Simulation summary

- GeSi2C3 (space group Cm, monoclinic): GGA-PBEsol lattice constant a 20.49 Å, lattice constant b 2.576 Å, lattice constant c 6.042 Å, density 3.592 g/cm³, mean distance to the nearest neighbour 1.734 Å, β of the conventional cell 107.1 °
- beta-Si3N4 (space group P6_3/m, hexagonal): GGA-PBE lattice constant a 7.664 Å, lattice constant c 2.926 Å, density 3.130 g/cm³, mean distance to the nearest neighbour 1.745 Å, shortest distance from Si to its first shell of neighbours 1.743 Å, longest distance from Si to its first shell of neighbours 1.749 Å; vs expt.: a = 7.607, c = 2.909 Å (β, hexagonal), density 3200 kg/m³ (β)
- CuSn4AuBi4 (space group C2, monoclinic), +1.6% biaxial strain in the (001) plane: GGA-PBE lattice constant a 6.789 Å, lattice constant b 12.86 Å, lattice constant c 6.512 Å, density 9.177 g/cm³, mean distance to the nearest neighbour 2.892 Å, shortest distance from Sn to its first shell of neighbours 2.778 Å
- Hf3ZrO8 (space group P-4m2): GGA-PBE lattice constant a 3.607 Å, lattice constant c 10.47 Å, density 9.197 g/cm³, mean distance to the nearest neighbour 2.079 Å, shortest distance from O to its first shell of neighbours 2.078 Å, longest distance from O to its first shell of neighbours 2.080 Å
- TaVN2 (space group Pmm2, orthorhombic): GGA-PBE lattice constant a 2.789 Å, lattice constant b 2.870 Å, lattice constant c 4.924 Å, density 10.95 g/cm³, mean distance to the nearest neighbour 2.146 Å, shortest distance from N to its first shell of neighbours 2.133 Å
- LiCrTiO4 (space group Imma, orthorhombic): GGA-PBEsol lattice constant a 5.781 Å, lattice constant b 5.906 Å, lattice constant c 8.222 Å, density 4.041 g/cm³, mean distance to the nearest neighbour 1.952 Å, shortest distance from Cr to its first shell of neighbours 1.972 Å
- Y2In2AlN5 (space group Imm2, orthorhombic), at 3 GPa: GGA-PBE lattice constant a 3.286 Å, lattice constant b 4.762 Å, lattice constant c 16.26 Å, density 6.584 g/cm³, mean distance to the nearest neighbour 2.260 Å, shortest distance from In to its first shell of neighbours 2.250 Å
- TiCoNi2Al2 (space group Amm2), -0.8% uniaxial strain along [010]: r²SCAN lattice constant a 4.054 Å, lattice constant b 4.017 Å, lattice constant c 9.064 Å, density 6.259 g/cm³, mean distance to the nearest neighbour 2.416 Å, shortest distance from Ti to its first shell of neighbours 2.443 Å
- Fe8Co7Ni (space group P4/mmm, tetragonal): GGA-PBE lattice constant a 2.848 Å, lattice constant c 22.73 Å, density 8.270 g/cm³, mean distance to the nearest neighbour 2.461 Å, shortest distance from Co to its first shell of neighbours 2.450 Å, longest distance from Co to its first shell of neighbours 2.468 Å
- CuFe7C2 (space group P4/mmm, tetragonal), -1.5% biaxial strain in the (001) plane: DFT-LDA lattice constant a 5.115 Å, lattice constant c 3.721 Å, density 8.162 g/cm³, mean distance to the nearest neighbour 1.965 Å, shortest distance from Fe to its first shell of neighbours 1.799 Å, longest distance from Fe to its first shell of neighbours 2.595 Å
- Li2SbNbO6 (space group R-3), +1% uniaxial strain along [11-20]: GGA-PBEsol lattice constant a 5.158 Å, lattice constant c 13.68 Å, density 5.102 g/cm³, mean distance to the nearest neighbour 1.976 Å, shortest distance from Nb to its first shell of neighbours 1.978 Å, longest distance from Nb to its first shell of neighbours 1.984 Å
- NiHg4 (space group Im-3m, cubic): GGA-PBEsol lattice constant a 6.033 Å, density 13.02 g/cm³, mean distance to the nearest neighbour 2.612 Å; vs expt.: a = 6.016 Å (bcc)
- YCuTe2 (space group P3m1, trigonal): GGA-PBEsol lattice constant a 4.293 Å, lattice constant c 6.780 Å, density 6.256 g/cm³, mean distance to the nearest neighbour 2.675 Å, shortest distance from Cu to its first shell of neighbours 2.554 Å, longest distance from Cu to its first shell of neighbours 2.589 Å
- Ga7PAs6 (space group R3m): GGA-PBE lattice constant a 4.039 Å, lattice constant c 69.22 Å, density 4.934 g/cm³, mean distance to the nearest neighbour 2.463 Å
- Ag3In3Au2 (space group Pmm2, orthorhombic), at 4 GPa: GGA-PBE lattice constant a 4.604 Å, lattice constant b 6.456 Å, lattice constant c 5.163 Å, density 11.49 g/cm³, mean distance to the nearest neighbour 2.896 Å, mean distance from the Au site to its first shell of neighbours 2.961 Å
- Ag3Hg (space group Pm-3m, cubic): GGA-PBEsol lattice constant a 4.129 Å, density 12.36 g/cm³, mean distance to the nearest neighbour 2.920 Å; vs expt.: Ag3Hg (luanheite, hexagonal): density 12.5 g/cm³